First-principles data

Within r2SCAN meta-GGA, an O atom (bonded to 2 Ga and 1 Zn; 3.27 Å from the defect) at an O vacancy (charge 0; the missing O was bonded to 2 Ga and 1 Zn; nearest metals Ga at 1.6 Å, Zn at 1.8 Å, Ga at 2.3 Å, Ga at 2.5 Å and Zn at 3.4 Å) in a-Ga-Zn-O (cation ratio Ga:Zn = 2:1) (remark: such values missed their lab check; a learned potential made the glass) is found to have a ¹⁷O quadrupolar coupling constant C_Q of 4.73 MHz and an electric field gradient asymmetry parameter of 0.74.
An O atom (bonded to 2 In and 2 Zn; 3.97 Å from the defect) at interstitial H (charge -1; as H on metal; nearest metals Zn at 2.0 Å, In at 2.0 Å, Zn at 2.0 Å, Zn at 2.3 Å and Zn at 3.1 Å) in a-In-Zn-O (cation ratio In:Zn = 2:1) was studied in r2SCAN meta-GGA (remark: such values missed their lab check; a learned potential made the glass; it may ionize in a larger cell; usually not the lowest form at this charge), where its ¹⁷O quadrupolar coupling constant C_Q equals 2.73 MHz and its electric field gradient asymmetry parameter equals 0.89.
Within r2SCAN meta-GGA, an O atom (bonded to 3 In at 2.00 to 2.07 Å) in amorphous mixed oxide of indium, gallium and zinc in the atomic proportions 3:1:1 (undefected host, quenched structure no. 7) (remark: such values missed their lab check; a learned potential made the glass) is found to have a ¹⁷O quadrupolar coupling constant C_Q of 5.25 MHz and an electric field gradient asymmetry parameter of 0.47.
Within HSE06 on r2SCAN geometries, an O atom (bonded to 2 In and 1 Zn at 1.92 to 2.14 Å) in a-In-Zn-O (cation ratio In:Zn = 1:5) (undefected host, quenched structure no. 6) (remark: such values missed their lab check; a learned potential made the glass; the sign means little, as η is near 1) is found to have a ¹⁷O quadrupolar coupling constant C_Q of 3.58 MHz.
Within r2SCAN meta-GGA, an O atom (of a hydroxyl; neighbours In at 2.16 Å (which has 6 O), In at 2.23 Å (5 O), In at 2.51 Å (6 O); H at 0.988 Å; 0.99 Å from the defect) at interstitial H (charge +1; as a hydroxyl; nearest metals Ga at 2.6 Å, In at 2.6 Å, In at 2.8 Å, In at 3.0 Å and In at 3.3 Å) in amorphous mixed oxide of indium, gallium and zinc in the atomic proportions 4:1:1 (remark: such values missed their lab check; a learned potential made the glass; the structure isn't a minimum in HSE06; includes a lasting rearrangement of the glass; the sign means little, as η is near 1) is found to have a ¹⁷O quadrupolar coupling constant C_Q of -4.89 MHz and an electric field gradient asymmetry parameter of 0.87.
An O atom (bonded to 3 Ga; 3.57 Å from the defect) at an O vacancy (charge 0; the missing O was bonded to 1 Ga and 2 Zn; nearest metals Ga at 1.5 Å, Zn at 1.6 Å, Zn at 2.5 Å, Ga at 3.2 Å and Ga at 3.5 Å) in a-Ga-Zn-O (cation ratio Ga:Zn = 5:1) was studied in LAK on r2SCAN geometries (remark: such values missed their lab check; a learned potential made the glass), where its ¹⁷O quadrupolar coupling constant C_Q equals 5.24 MHz.
Within HSE06 on r2SCAN geometries, an O atom (bonded to 2 In and 2 Ga; 2.80 Å from the defect) at an O vacancy holding two H (charge 0; as two H on metals; the missing O was bonded to 3 Ga; nearest metals Ga at 1.9 Å, Ga at 2.3 Å, Ga at 2.4 Å, Ga at 2.9 Å and Ga at 3.0 Å) in a-In-Ga-O (cation ratio In:Ga = 1:2) (remark: such values missed their lab check; a learned potential made the glass) is found to have a ¹⁷O quadrupolar coupling constant C_Q of 4.37 MHz.
An O atom (bonded to 2 In and 1 Ga; 3.52 Å from the defect) at an O vacancy holding one H (charge +1; as H on metal; the missing O was bonded to 4 In; nearest metals In at 2.1 Å, In at 2.1 Å, In at 2.4 Å, In at 2.5 Å and Ga at 3.4 Å) in amorphous In-Ga oxide (In:Ga = 2:1) was studied in LAK on r2SCAN geometries (remark: such values missed their lab check; a learned potential made the glass; the sign means little, as η is near 1), where its ¹⁷O quadrupolar coupling constant C_Q equals 3.00 MHz.
An O atom (bonded to 2 Ga and 2 Zn; 2.68 Å from the defect) at an O vacancy (charge 0; the missing O was bonded to 1 In and 2 Ga; nearest metals Ga at 1.6 Å, In at 1.7 Å, Ga at 2.2 Å, Zn at 2.9 Å and In at 3.1 Å) in amorphous mixed oxide of indium, gallium and zinc in the atomic proportions 2:3:1 was studied in HSE06 on r2SCAN geometries (remark: such values missed their lab check; a learned potential made the glass), where its ¹⁷O quadrupolar coupling constant C_Q equals 2.95 MHz.
Within LAK on r2SCAN geometries, an O atom (bonded to 3 Ga; 3.03 Å from the defect) at an O vacancy holding one H (charge +1; as H on metal; the missing O was bonded to 3 Ga; nearest metals Ga at 1.9 Å, Ga at 2.2 Å, Ga at 2.5 Å, Ga at 3.4 Å and Ga at 3.4 Å) in amorphous In-Ga oxide (In:Ga = 1:5) (remark: such values missed their lab check; a learned potential made the glass; includes a lasting rearrangement of the glass) is found to have a ¹⁷O quadrupolar coupling constant C_Q of 4.60 MHz.
Within HSE06 on r2SCAN geometries, an O atom (bonded to 3 In and 2 Zn at 2.09 to 2.32 Å) in a-In-Zn-O (cation ratio In:Zn = 1:1) (undefected host, quenched structure no. 6) (remark: such values missed their lab check; a learned potential made the glass) is found to have a ¹⁷O quadrupolar coupling constant C_Q of 1.05 MHz.
An O atom (bonded to 2 In and 1 Ga; 2.63 Å from the defect) at interstitial H (charge +1; as a hydroxyl; nearest metals Zn at 2.5 Å, Ga at 2.5 Å, Zn at 2.5 Å, In at 2.7 Å and In at 2.7 Å) in amorphous mixed oxide of indium, gallium and zinc in the atomic proportions 2:1:2 was studied in HSE06 on r2SCAN geometries (remark: such values missed their lab check; a learned potential made the glass; includes a lasting rearrangement of the glass), where its ¹⁷O quadrupolar coupling constant C_Q equals 4.17 MHz.
Within LAK on r2SCAN geometries, an O atom (bonded to 1 Ga and 3 Zn; 3.24 Å from the defect) at an O vacancy holding one H (charge -1; as H on metal; the missing O was bonded to 1 Ga and 2 Zn; nearest metals Zn at 1.5 Å, Zn at 2.1 Å, Ga at 2.7 Å, Ga at 2.9 Å and Ga at 3.4 Å) in amorphous Ga-Zn oxide (Ga:Zn = 1:1) (remark: such values missed their lab check; a learned potential made the glass; metals trap two of the electrons) is found to have a ¹⁷O quadrupolar coupling constant C_Q of 1.70 MHz.
Within r2SCAN meta-GGA, an O atom (bonded to 1 In and 2 Ga; 2.76 Å from the defect) at an O vacancy holding two H (charge 0; as two H on metals; the missing O was bonded to 1 In, 1 Ga and 1 Zn; nearest metals Zn at 2.1 Å, Ga at 2.2 Å, In at 2.6 Å, Ga at 2.8 Å and Zn at 3.1 Å) in amorphous In-Ga-Zn oxide (In:Ga:Zn = 1:4:1) (remark: such values missed their lab check; a learned potential made the glass) is found to have a ¹⁷O quadrupolar coupling constant C_Q of 5.16 MHz and an electric field gradient asymmetry parameter of 0.36.
An O atom (bonded to 3 Ga; 3.46 Å from the defect) at interstitial H (charge +1; as a hydroxyl; nearest metals Ga at 2.3 Å, Ga at 2.4 Å, Ga at 2.4 Å, Ga at 2.5 Å and Ga at 2.9 Å) in amorphous Ga2O3 was studied in HSE06 on r2SCAN geometries (remark: such values missed their lab check; a learned potential made the glass), where its ¹⁷O quadrupolar coupling constant C_Q equals 7.07 MHz.
Within LAK on r2SCAN geometries, an O atom (of a hydroxyl; neighbours Zn at 1.99 Å (which has 4 O), Zn at 2.00 Å (5 O), Zn at 2.07 Å (5 O); H at 1.008 Å; 1.01 Å from the defect) at interstitial H (charge +1; as a hydroxyl; nearest metals Zn at 2.4 Å, Zn at 2.5 Å, Zn at 2.5 Å, Zn at 2.6 Å and Zn at 2.8 Å) in a-Ga-Zn-O (cation ratio Ga:Zn = 1:5) (remark: such values missed their lab check; a learned potential made the glass; includes a lasting rearrangement of the glass) is found to have a ¹⁷O quadrupolar coupling constant C_Q of -4.05 MHz and an electric field gradient asymmetry parameter of 0.28.
An O atom (bonded to 4 In; 3.07 Å from the defect) at an O vacancy holding one H (charge +1; as H on metal; the missing O was bonded to 3 In and 1 Ga; nearest metals Ga at 1.8 Å, In at 2.2 Å, In at 2.3 Å, In at 2.8 Å and Ga at 3.4 Å) in a-In-Ga-O (cation ratio In:Ga = 3:1) was studied in HSE06 on r2SCAN geometries (remark: such values missed their lab check; a learned potential made the glass), where its ¹⁷O quadrupolar coupling constant C_Q equals -2.56 MHz.
Within r2SCAN meta-GGA, an O atom (bonded to 1 Ga and 3 Zn; 3.15 Å from the defect) at interstitial H (charge -1; as H on metal; nearest metals Zn at 1.6 Å, Zn at 2.0 Å, Zn at 2.4 Å, Ga at 2.5 Å and Ga at 2.9 Å) in a-Ga-Zn-O (cation ratio Ga:Zn = 1:2) (remark: such values missed their lab check; a learned potential made the glass; usually not the lowest form at this charge; includes a lasting rearrangement of the glass) is found to have a ¹⁷O quadrupolar coupling constant C_Q of 2.50 MHz and an electric field gradient asymmetry parameter of 0.70.
Within HSE06 on r2SCAN geometries, an O atom (bonded to 3 In and 1 Ga at 1.93 to 2.43 Å) in amorphous In-Ga-Zn oxide (In:Ga:Zn = 3:2:1) (defect-free, quenched sample 7) (remark: such values missed their lab check; a learned potential made the glass) is found to have a ¹⁷O quadrupolar coupling constant C_Q of -2.56 MHz.
An O atom (bonded to 1 Ga and 2 Zn; 2.89 Å from the defect) at interstitial H (charge -1; as H on metal; nearest metals Zn at 1.6 Å, Zn at 1.7 Å, Zn at 2.9 Å, Zn at 3.1 Å and Zn at 3.2 Å) in amorphous In-Ga-Zn oxide (In:Ga:Zn = 1:3:6) was studied in r2SCAN meta-GGA (remark: such values missed their lab check; a learned potential made the glass; usually not the lowest form at this charge; includes a lasting rearrangement of the glass), where its ¹⁷O quadrupolar coupling constant C_Q equals 4.48 MHz and its electric field gradient asymmetry parameter equals 0.58.
Within HSE06 on r2SCAN geometries, an O atom (bonded to 3 In and 1 Zn; 2.97 Å from the defect) at interstitial H (charge -1; as a hydroxyl; nearest metals Zn at 2.2 Å, Zn at 2.4 Å, Zn at 2.5 Å, In at 2.7 Å and In at 2.7 Å) in a-In-Zn-O (cation ratio In:Zn = 1:2) (remark: such values missed their lab check; a learned potential made the glass; metals trap two of the electrons, and in HSE06 such forms are almost never as stable as charge +1; includes a lasting rearrangement of the glass) is found to have a ¹⁷O quadrupolar coupling constant C_Q of -1.66 MHz.
An O atom (bonded to 1 In, 1 Ga and 2 Zn; 3.60 Å from the defect) at two interstitial H from a split H2 (charge 0; as one H on metal and a hydroxyl; the metals nearest to either H are Zn at 1.6 Å, Ga at 2.4 Å, Zn at 2.5 Å, Ga at 2.6 Å and Zn at 2.7 Å) in amorphous InGaZnO₄ with a low mass density of 5.53 g cm⁻³ was studied in LAK on r2SCAN geometries (remark: such values missed their lab check; a learned potential made the glass), where its ¹⁷O quadrupolar coupling constant C_Q equals 3.46 MHz.
An O atom (bonded to 1 In and 2 Ga; 3.87 Å from the defect) at interstitial H (charge -1; as a hydroxyl; nearest metals Ga at 2.2 Å, Zn at 2.4 Å, Zn at 2.5 Å, Ga at 2.5 Å and Zn at 2.6 Å) in amorphous mixed oxide of indium, gallium and zinc in the atomic proportions 1:2:1 was studied in LAK on r2SCAN geometries (remark: such values missed their lab check; a learned potential made the glass; metals trap two of the electrons, and in HSE06 such forms are almost never as stable as charge +1; includes a lasting rearrangement of the glass), where its ¹⁷O quadrupolar coupling constant C_Q equals 4.71 MHz.